Computed values

r²SCAN run on Al7AuLa2 (No. 21), Sn-for-Al substitution (site 5 of 5), sublattice concentration 1/21 finished: electronic density of states near the Fermi level (within about 0.4 eV) = 0.373 states/eV per atom
BEEF-vdW run on B2Ta3 (No. 127), Ga-for-B substitution, Ga doping level: 25% (remark: doubtful: the average over energy may be far from the value at the Fermi level itself, and can even change the other way) finished: electronic density of states near the Fermi level (within about 0.4 eV) = 0.342 states/eV per atom
HSE06 run on In5TaTi6 (No. 65) finished: electronic density of states near the Fermi level (within about 0.4 eV) = 0.670 states/eV per atom, G_VRH = 47.60 GPa, Young's modulus E in the Hill approximation = 125.2 GPa, νH = 0.315
HLE17 run on GaNV3 (No. 63), neutral Ga on the vanadium site (site 2 of 2), 30-atom supercell finished: electronic density of states near the Fermi level (within about 0.4 eV) = 0.794 states/eV per atom
PBEsol run on Ni3SbSn2 (No. 63) finished: electronic density of states near the Fermi level (within about 0.4 eV) = 0.479 states/eV per atom, G_VRH = 57.50 GPa, Young's modulus E in the Hill approximation = 150.5 GPa, νH = 0.309, longitudinal sound speed in the polycrystalline material = 4.846 km/s, isotropic aggregate VS = 2.548 km/s
r²SCAN+D3(BJ) run on RuSn4Zn (No. 140), neutral Ru on the Zn site, 24-atom supercell finished: electronic density of states near the Fermi level (within about 0.4 eV) = 0.293 states/eV per atom
TASK run on Rh3PtTe8 (C2/m) finished: electronic density of states near the Fermi level (within about 0.4 eV) = 0.407 states/eV per atom
TM run on Hf2N7Nb3Zr2 (No. 12) finished: electronic density of states near the Fermi level (within about 0.4 eV) = 0.363 states/eV per atom
AM05 run on CoNb4P (No. 124), Te-for-P substitution, sublattice concentration 1/4 finished: electronic density of states near the Fermi level (within about 0.4 eV) = 0.864 states/eV per atom
r²SCAN+SOC run on ScSiZr (No. 129), neutral Zr vacancy, 24-atom supercell finished: electronic density of states near the Fermi level (within about 0.4 eV) = 0.801 states/eV per atom
rVV10 run on Ru5Co7 (P3m1) finished: electronic density of states near the Fermi level (within about 0.4 eV) = 1.172 states/eV per atom, electron spin polarization in an energy window around EF = -17.82 %, largest single-site spin moment (m_max) = 1.644 μ_B
r²SCAN+SOC run on Co3Si2 (No. 164) finished: electronic density of states near the Fermi level (within about 0.4 eV) = 0.391 states/eV per atom
HISS run on H6K2NiPd (No. 164), Al-for-Ni substitution, sublattice concentration 1/6 finished: electronic density of states near the Fermi level (within about 0.4 eV) = 0.048 states/eV per atom, electron spin polarization in an energy window around EF = -77.77 %
HSE06 run on In2Mg6Pt (No. 157), Zn-for-Pt substitution, sublattice concentration 1/6 finished: electronic density of states near the Fermi level (within about 0.4 eV) = 0.312 states/eV per atom
PBEsol run on InTa3 (No. 223), neutral In on the Ta site, 32-atom supercell finished: electronic density of states near the Fermi level (within about 0.4 eV) = 1.005 states/eV per atom
TM run on C7Hf2Ta2V3 (No. 166) finished: electronic density of states near the Fermi level (within about 0.4 eV) = 0.420 states/eV per atom